* Ti3NiIr2In2Ga (space group Amm2), 193Ir Mössbauer spectrum: r2SCAN Ir quadrupole splitting 3.50 mm/s, EFG tensor eigenvalue Vzz for Ir 22.2 ×10²¹ V/m², (Vxx − Vyy)/Vzz at the Ir site 0.38
* tetragonal Pt6NiMo (space group P4/mmm, #123): r2SCAN+SOC orbital moment μL of Mo for b-axis magnetisation 0.019 μB, Mo orbital magnetic moment (spin quantization axis along c) 0.020 μB
* cubic PbSc3B (space group Pm-3m, #221): HSE06+SOC thermopower S (undoped, T = 300 K) 15 μV K⁻¹, thermopower S (undoped, T = 600 K) 24 μV K⁻¹, thermopower S (undoped, T = 900 K) 30 μV K⁻¹
* orthorhombic Au2Pd2Sr5 (space group Cmce, #64): r2SCAN Au NQCC (absolute value) 21.1 MHz, highest nuclear quadrupole resonance frequency of gold 10.6 MHz